r²SCAN run on BeCAs2 (I-42d) finished: density = 4.641 g/cm³, mean distance to the nearest neighbour = 2.067 Å, lattice constant a = 8.425 Å, lattice constant c = 6.890 Å, mean distance from the As site to its first shell of neighbours = 2.040 Å
r²SCAN run on PtNi3Ge4 (Pm), +1.5% uniaxial strain along [010] finished: density of states within about 0.2 eV of the Fermi level = 0.317 states/eV per atom, energy relative to the unstrained cell = 1.199 meV/atom, uniaxial stress, positive in tension = 1.833 GPa
LAK run on ordered PbGe0.75Sn0.25 (Cmm2) (remark: doubtful: it includes the strain energy of another functional's geometry) finished: formation energy = 0.2 eV/atom
mBEEF run on ordered Hf0.5Zr1.5PbAs (P-3m1), P-3m1 order with 17% unlike pairs (remark: doubtful: it includes the strain energy of another functional's geometry) finished: formation energy = -0.7 eV/atom